Relaxed structures from a DFT study of Co on Zr's site in ZrN (Fm-3m)

They can include metastable forms and reference structures, such as a clean host or a free molecule. Learned potentials proposed many of the starting structures, and made any amorphous part.

A periodic cell (CoN64Zr63, net moment 2.2 μB), relaxed in PBEsol:
128
Lattice="0 9.1045 9.1045 9.1045 0 9.1045 9.1045 9.1045 0" pbc="T T T"
Co 9.085 9.088 0.015
N 2.274 2.278 2.276
N 4.55 4.554 2.271
Zr 6.848 4.557 2.289
N 6.827 6.83 2.275
Zr 6.874 9.106 2.26
N 9.103 9.106 2.291
Zr 11.331 9.106 2.259
N 9.103 6.837 4.537
Zr 6.813 6.852 4.548
Zr 11.392 6.852 4.548
N 6.832 9.106 4.531
N 11.372 9.106 4.531
Zr 6.813 11.361 4.548
N 9.103 11.375 4.537
Zr 11.392 11.36 4.548
Zr 4.55 0.002 4.552
N 4.55 2.273 4.552
N 2.27 4.554 4.551
Zr 4.55 4.553 4.552
N 6.831 4.554 4.552
Zr 9.103 4.553 4.553
N 4.55 6.834 4.552
Zr 9.103 9.107 4.603
N 6.826 2.278 6.828
N 9.103 4.534 6.834
N 4.55 4.554 6.832
Zr 6.848 4.552 6.814
Zr 11.357 4.552 6.815
N 2.274 6.83 6.828
Zr 4.548 6.817 6.849
N 6.822 6.825 6.823
Zr 9.102 6.807 6.842
N 11.383 6.825 6.823
Zr 13.658 6.817 6.849
N 4.535 9.106 6.835
Zr 6.84 9.105 6.805
N 9.102 9.106 6.843
Zr 11.364 9.105 6.805
N 13.67 9.106 6.835
Zr 4.548 11.395 6.85
N 6.822 11.387 6.823
Zr 9.102 11.405 6.842
N 11.383 11.387 6.823
Zr 13.658 11.396 6.85
Zr 6.848 13.662 6.814
N 9.103 13.679 6.834
Zr 11.357 13.662 6.814
Zr 9.102 2.262 6.877
Zr 9.102 15.95 6.876
N 9.103 2.292 9.104
N 6.833 4.539 9.104
N 11.372 4.539 9.104
Zr 4.55 4.553 9.103
Zr 9.103 4.605 9.103
Zr 13.654 4.553 9.103
N 4.53 6.836 9.104
Zr 6.804 6.844 9.105
N 9.102 6.847 9.104
Zr 11.401 6.844 9.105
N 13.675 6.836 9.104
Zr 2.259 6.879 9.104
Zr 15.946 6.878 9.104
N 2.288 9.106 9.104
Zr 4.601 9.107 9.103
N 6.843 9.106 9.104
Zr 9.103 9.107 9.103
N 11.363 9.106 9.104
Zr 13.603 9.107 9.103
N 15.915 9.106 9.104
Zr 2.259 11.334 9.104
Zr 15.946 11.335 9.104
N 4.53 11.376 9.104
Zr 6.803 11.368 9.105
N 9.102 11.367 9.104
Zr 11.401 11.368 9.105
N 13.675 11.376 9.104
Zr 9.103 13.607 9.103
N 6.833 13.673 9.104
N 11.371 13.673 9.104
N 9.103 15.918 9.104
Zr 9.102 2.263 11.331
Zr 9.102 15.95 11.332
N 9.103 4.534 11.374
Zr 6.848 4.552 11.393
Zr 11.357 4.552 11.393
Zr 4.548 6.816 11.358
N 6.822 6.825 11.385
Zr 9.102 6.807 11.366
N 11.383 6.825 11.385
Zr 13.658 6.816 11.358
N 4.536 9.106 11.373
Zr 6.841 9.105 11.403
N 9.102 9.106 11.363
Zr 11.364 9.105 11.403
N 13.669 9.106 11.373
Zr 4.548 11.396 11.358
N 6.822 11.387 11.385
Zr 9.102 11.405 11.366
N 11.383 11.387 11.385
Zr 13.658 11.396 11.358
N 15.931 11.382 11.38
N 9.103 13.679 11.374
Zr 11.357 13.662 11.393
N 13.655 13.658 11.376
N 11.379 15.935 11.38
Zr 9.103 9.107 13.605
Zr 9.103 4.553 13.657
N 9.102 6.837 13.671
Zr 6.813 6.852 13.658
Zr 11.392 6.852 13.658
N 6.832 9.106 13.676
N 11.372 9.106 13.677
Zr 13.654 9.107 13.657
Zr 6.813 11.36 13.658
N 9.102 11.375 13.671
Zr 11.392 11.36 13.658
N 13.655 11.378 13.656
N 11.374 13.658 13.656
Zr 13.654 13.658 13.657
N 15.935 13.658 13.656
N 13.655 15.939 13.656
Zr 6.875 9.106 15.947
N 9.103 9.106 15.918
Zr 11.33 9.106 15.948
N 11.379 11.383 15.932
N 13.655 13.658 15.937
N 15.931 15.935 15.932

A periodic cell (CoN64Zr63, net moment 2.3 μB), relaxed in PBEsol:
128
Lattice="0 9.1045 9.1045 9.1045 0 9.1045 9.1045 9.1045 0" pbc="T T T"
Co 0.002 0.002 -0.002
Zr 2.248 2.248 0
Zr 4.552 4.552 0
Zr 6.856 6.856 0
Zr 2.248 0 2.249
Zr 0 2.248 2.249
Zr 9.104 6.856 2.249
Zr 6.856 9.104 2.249
N 2.273 2.273 2.274
N 4.552 4.552 2.273
N 6.831 6.831 2.274
N 9.104 9.104 2.29
Zr 6.833 6.833 4.549
N 9.104 6.835 4.536
Zr 11.375 6.833 4.549
N 6.835 9.104 4.536
N 11.374 9.104 4.536
Zr 6.833 11.375 4.549
N 9.104 11.374 4.536
Zr 11.375 11.375 4.549
Zr 4.552 0 4.553
N 4.552 2.272 4.553
Zr 0 4.552 4.553
N 2.272 4.552 4.553
Zr 4.552 4.552 4.553
N 6.832 4.552 4.553
Zr 9.104 4.552 4.553
N 4.552 6.832 4.553
Zr 4.552 9.104 4.553
Zr 9.104 9.104 4.599
N 6.831 2.273 6.832
Zr 6.833 4.549 6.834
N 9.104 4.535 6.835
Zr 11.375 4.549 6.834
N 4.552 4.552 6.832
N 2.273 6.831 6.832
Zr 4.549 6.833 6.834
N 6.826 6.826 6.827
Zr 9.104 6.821 6.822
N 11.382 6.826 6.827
Zr 13.66 6.833 6.834
N 4.535 9.104 6.835
Zr 6.821 9.104 6.822
N 9.104 9.104 6.844
Zr 11.387 9.104 6.822
N 13.673 9.104 6.835
Zr 4.549 11.375 6.834
N 6.826 11.382 6.827
Zr 9.104 11.387 6.822
N 11.382 11.382 6.827
Zr 13.66 11.375 6.834
Zr 6.833 13.66 6.834
N 9.104 13.673 6.835
Zr 11.375 13.66 6.834
Zr 6.856 0 6.857
Zr 9.104 2.248 6.857
Zr 0 6.856 6.857
Zr 2.248 9.104 6.857
Zr 6.856 2.248 9.105
N 9.104 2.289 9.105
N 6.835 4.535 9.105
N 11.374 4.535 9.105
Zr 4.552 4.552 9.105
Zr 9.104 4.598 9.105
N 4.535 6.835 9.105
Zr 6.821 6.821 9.105
N 9.104 6.842 9.105
Zr 11.387 6.821 9.105
N 13.673 6.835 9.105
Zr 2.248 6.856 9.105
N 2.289 9.104 9.105
Zr 4.598 9.104 9.105
N 6.842 9.104 9.105
Zr 9.104 9.104 9.105
N 11.365 9.104 9.105
Zr 13.61 9.104 9.105
N 15.919 9.104 9.105
N 4.535 11.374 9.105
Zr 6.821 11.387 9.105
N 9.104 11.365 9.105
Zr 11.387 11.387 9.105
N 13.673 11.374 9.105
Zr 9.104 13.61 9.105
N 6.835 13.673 9.105
N 11.374 13.673 9.105
N 9.104 15.919 9.105
Zr 6.833 4.549 11.376
N 9.104 4.535 11.374
Zr 11.375 4.549 11.376
Zr 4.549 6.833 11.376
N 6.826 6.826 11.383
Zr 9.104 6.821 11.388
N 11.382 6.826 11.383
Zr 13.66 6.833 11.376
N 4.535 9.104 11.374
Zr 6.821 9.104 11.388
N 9.104 9.104 11.367
Zr 11.387 9.104 11.388
N 13.673 9.104 11.374
Zr 4.549 11.375 11.376
N 6.826 11.382 11.383
Zr 9.104 11.387 11.388
N 11.382 11.382 11.383
Zr 13.66 11.375 11.376
N 15.935 11.377 11.378
Zr 6.833 13.66 11.376
N 9.104 13.673 11.374
Zr 11.375 13.66 11.376
N 13.656 13.656 11.377
N 11.377 15.935 11.378
Zr 9.104 9.104 13.611
Zr 6.833 6.833 13.661
N 9.104 6.835 13.674
Zr 11.375 6.833 13.66
N 6.835 9.104 13.674
N 11.374 9.104 13.674
Zr 6.833 11.375 13.66
N 9.104 11.374 13.674
Zr 11.375 11.375 13.66
N 13.656 11.377 13.657
N 11.377 13.656 13.657
Zr 13.656 13.656 13.657
N 15.936 13.656 13.657
N 13.656 15.936 13.657
N 9.104 9.104 15.92
N 11.377 11.377 15.936
N 13.656 13.656 15.937
N 15.935 15.935 15.936

A periodic cell (CoN64Zr63, net moment 2.3 μB), relaxed in r2SCAN:
128
Lattice="0 9.1718 9.1718 9.1718 0 9.1718 9.1718 9.1718 0" pbc="T T T"
Co 0 0 0
Zr 2.262 2.262 0
Zr 4.586 4.586 0
Zr 6.909 6.909 0
Zr 2.262 0 2.262
Zr 0 2.262 2.262
N 2.291 2.291 2.291
N 4.586 4.586 2.289
N 6.881 6.881 2.291
Zr 9.172 6.909 2.262
Zr 6.909 9.172 2.262
N 9.172 9.172 2.324
Zr 4.586 0 4.586
N 4.586 2.289 4.586
Zr 0 4.586 4.586
N 2.289 4.586 4.586
Zr 4.586 4.586 4.586
N 6.883 4.586 4.586
Zr 9.172 4.586 4.586
N 4.586 6.883 4.586
Zr 6.885 6.885 4.584
N 9.172 6.886 4.566
Zr 11.459 6.885 4.584
Zr 4.586 9.172 4.586
N 6.886 9.172 4.566
Zr 9.172 9.172 4.642
N 11.458 9.172 4.566
Zr 6.885 11.459 4.584
N 9.172 11.458 4.566
Zr 11.459 11.459 4.584
Zr 6.909 0 6.909
N 6.881 2.291 6.881
Zr 9.172 2.262 6.909
N 4.586 4.586 6.883
Zr 6.885 4.584 6.885
N 9.172 4.566 6.886
Zr 11.459 4.584 6.885
Zr 0 6.909 6.909
N 2.291 6.881 6.881
Zr 4.584 6.885 6.885
N 6.877 6.877 6.877
Zr 9.172 6.871 6.871
N 11.467 6.877 6.877
Zr 13.76 6.885 6.885
Zr 2.262 9.172 6.909
N 4.566 9.172 6.886
Zr 6.871 9.172 6.871
N 9.172 9.172 6.899
Zr 11.473 9.172 6.871
N 13.778 9.172 6.886
Zr 4.584 11.459 6.885
N 6.877 11.467 6.877
Zr 9.172 11.473 6.871
N 11.467 11.467 6.877
Zr 13.76 11.459 6.885
Zr 6.885 13.76 6.885
N 9.172 13.778 6.886
Zr 11.459 13.76 6.885
Zr 6.909 2.262 9.172
N 9.172 2.324 9.172
Zr 4.586 4.586 9.172
N 6.886 4.566 9.172
Zr 9.172 4.642 9.172
N 11.458 4.566 9.172
Zr 2.262 6.909 9.172
N 4.566 6.886 9.172
Zr 6.871 6.871 9.172
N 9.172 6.899 9.172
Zr 11.473 6.871 9.172
N 13.778 6.886 9.172
N 2.324 9.172 9.172
Zr 4.642 9.172 9.172
N 6.899 9.172 9.172
Zr 9.172 9.172 9.172
N 11.445 9.172 9.172
Zr 13.702 9.172 9.172
N 16.02 9.172 9.172
N 9.172 11.445 9.172
N 4.566 11.458 9.172
Zr 6.871 11.473 9.172
Zr 11.473 11.473 9.172
N 13.778 11.458 9.172
Zr 9.172 13.702 9.172
N 6.886 13.778 9.172
N 11.458 13.778 9.172
N 9.172 16.02 9.172
N 9.172 9.172 11.445
Zr 6.885 4.584 11.459
N 9.172 4.566 11.458
Zr 11.459 4.584 11.459
Zr 4.584 6.885 11.459
N 6.877 6.877 11.467
Zr 9.172 6.871 11.473
N 11.467 6.877 11.467
Zr 13.76 6.885 11.459
N 4.566 9.172 11.458
Zr 6.871 9.172 11.473
Zr 11.473 9.172 11.473
N 13.778 9.172 11.458
Zr 4.584 11.459 11.459
N 6.877 11.467 11.467
Zr 9.172 11.473 11.473
N 11.467 11.467 11.467
Zr 13.76 11.459 11.459
N 16.053 11.463 11.463
Zr 6.885 13.76 11.459
N 9.172 13.778 11.458
Zr 11.459 13.76 11.459
N 13.758 13.758 11.461
N 11.463 16.053 11.463
Zr 9.172 9.172 13.702
Zr 6.885 6.885 13.76
N 9.172 6.886 13.778
Zr 11.459 6.885 13.76
N 6.886 9.172 13.778
N 11.458 9.172 13.778
Zr 6.885 11.459 13.76
N 9.172 11.458 13.778
Zr 11.459 11.459 13.76
N 13.758 11.461 13.758
N 11.461 13.758 13.758
Zr 13.758 13.758 13.758
N 16.054 13.758 13.758
N 13.758 16.054 13.758
N 9.172 9.172 16.02
N 11.463 11.463 16.053
N 13.758 13.758 16.054
N 16.053 16.053 16.053

A periodic cell (CoN64Zr63, net moment 2.3 μB), relaxed in RPBE:
128
Lattice="0 9.2373 9.2373 9.2373 0 9.2373 9.2373 9.2373 0" pbc="T T T"
Co 0 0 0
Zr 2.28 2.28 0
Zr 4.619 4.619 0
Zr 6.958 6.958 0
Zr 2.28 0 2.28
Zr 0 2.28 2.28
N 2.307 2.307 2.307
N 4.619 4.619 2.305
N 6.931 6.931 2.307
Zr 9.237 6.958 2.28
Zr 6.958 9.237 2.28
N 9.237 9.237 2.339
Zr 4.619 0 4.619
N 4.619 2.305 4.619
Zr 0 4.619 4.619
N 2.305 4.619 4.619
Zr 4.619 4.619 4.619
N 6.932 4.619 4.619
Zr 9.237 4.619 4.619
N 4.619 6.932 4.619
Zr 6.933 6.933 4.616
N 9.237 6.935 4.601
Zr 11.541 6.933 4.616
Zr 4.619 9.237 4.619
N 6.935 9.237 4.601
N 11.54 9.237 4.601
Zr 6.933 11.541 4.616
N 9.237 11.54 4.601
Zr 11.541 11.541 4.616
Zr 9.237 9.237 4.674
N 6.931 2.307 6.931
N 4.619 4.619 6.932
Zr 6.933 4.616 6.933
N 9.237 4.601 6.935
Zr 11.541 4.616 6.933
N 2.307 6.931 6.931
Zr 4.616 6.933 6.933
N 6.926 6.926 6.926
Zr 9.237 6.92 6.92
N 11.549 6.926 6.926
Zr 13.859 6.933 6.933
N 4.601 9.237 6.935
Zr 6.92 9.237 6.92
N 9.237 9.237 6.946
Zr 11.554 9.237 6.92
N 13.874 9.237 6.935
Zr 4.616 11.541 6.933
N 6.926 11.549 6.926
N 11.549 11.549 6.926
Zr 13.859 11.541 6.933
Zr 9.237 11.554 6.92
Zr 6.933 13.859 6.933
N 9.237 13.874 6.935
Zr 11.541 13.859 6.933
Zr 6.958 0 6.958
Zr 9.237 2.28 6.958
Zr 0 6.958 6.958
Zr 2.28 9.237 6.958
Zr 6.958 2.28 9.237
N 9.237 2.339 9.237
Zr 4.619 4.619 9.237
N 6.935 4.601 9.237
N 11.54 4.601 9.237
Zr 9.237 4.674 9.237
N 4.601 6.935 9.237
Zr 6.92 6.92 9.237
N 9.237 6.946 9.237
Zr 11.554 6.92 9.237
N 13.874 6.935 9.237
Zr 2.28 6.958 9.237
N 2.339 9.237 9.237
Zr 4.674 9.237 9.237
N 6.946 9.237 9.237
Zr 9.237 9.237 9.237
N 11.529 9.237 9.237
Zr 13.801 9.237 9.237
N 16.136 9.237 9.237
N 4.601 11.54 9.237
N 9.237 11.529 9.237
N 13.874 11.54 9.237
Zr 6.92 11.554 9.237
Zr 11.554 11.554 9.237
Zr 9.237 13.801 9.237
N 6.935 13.874 9.237
N 11.54 13.874 9.237
N 9.237 16.136 9.237
Zr 6.933 4.616 11.541
N 9.237 4.601 11.54
Zr 11.541 4.616 11.541
Zr 4.616 6.933 11.541
N 6.926 6.926 11.549
N 11.549 6.926 11.549
Zr 13.859 6.933 11.541
N 4.601 9.237 11.54
N 9.237 9.237 11.529
N 13.874 9.237 11.54
Zr 4.616 11.541 11.541
N 6.926 11.549 11.549
N 11.549 11.549 11.549
Zr 13.859 11.541 11.541
N 16.168 11.544 11.544
Zr 6.933 13.859 11.541
N 9.237 13.874 11.54
Zr 11.541 13.859 11.541
N 13.856 13.856 11.543
N 11.544 16.168 11.544
Zr 9.237 6.92 11.554
Zr 6.92 9.237 11.554
Zr 11.554 9.237 11.554
Zr 9.237 11.554 11.554
Zr 9.237 9.237 13.801
Zr 6.933 6.933 13.859
N 9.237 6.935 13.874
Zr 11.541 6.933 13.859
N 6.935 9.237 13.874
N 11.54 9.237 13.874
Zr 6.933 11.541 13.859
N 9.237 11.54 13.874
Zr 11.541 11.541 13.859
N 13.856 11.543 13.856
N 11.543 13.856 13.856
Zr 13.856 13.856 13.856
N 16.169 13.856 13.856
N 13.856 16.169 13.856
N 9.237 9.237 16.136
N 11.544 11.544 16.168
N 13.856 13.856 16.169
N 16.168 16.168 16.168
